[r2SCAN+rVV10] Cu2Rh [P-3m1, trigonal], substitutional Fe on the Rh site (Fe(Rh)), sublattice concentration 1/9 (remark: doubtful): substitution energy = -0.23 eV